When interstitial O near the interface of SiO2 on Si0.5Ge0.5(001) strained to Si (in Si0.5Ge0.5, 1.7 Å from interface 1, bonds to 2 Si in charge state 0, to 3 Si in charge state -2) is calculated with DFT-r2SCAN (remark: one site in one model; shallow levels aren't counted), the charge state stable throughout the band gap of Si0.5Ge0.5 is 0.00 e.